Computed values

r2SCAN+rVV10 gives tricarbonyl(trimethylenemethane)ruthenium adsorbed on bare (110) face of tantalum (1.23 nm² cell) (remark: the adsorbed molecule has a nearly broken bond) a shortest distance from the molecule's C to the surface's Ta of 2.15 Å, a shortest distance from the molecule's Ru to the surface's Ta of 2.83 Å, a shortest distance from the molecule's O to the surface's Ta of 2.24 Å, an elongation of the molecule's most stretched Ru-C bond on adsorption of 75 % and a net Bader charge of the adsorbed molecule of -4.31 e.